First-principles data

orthorhombic intermetallic LaCu (Cmcm) by HSE06 (remark: without LO-TO splitting) → highest optical phonon frequency at Γ 138 1/cm
orthorhombic calcium ruthenium trioxide (Cmcm) by r²SCAN (remark: without LO-TO splitting) → highest optical phonon frequency at Γ 646 1/cm